Computed values

Zr5GeSb3 (P63/mcm) was studied in r2SCAN, where its H$_{2}$ uptake by weight in the first reaction step equals 0.53 %.